Formula; Symmetry; Case; Method; VBM depth below vacuum [eV]
Sr2GeSe4; Ama2; (110) surface; r²SCAN+rVV10; 6.04
Lu2UO6 (lutetium uranium oxide); P2/c, monoclinic; (21-1) surface; r²SCAN; 6.43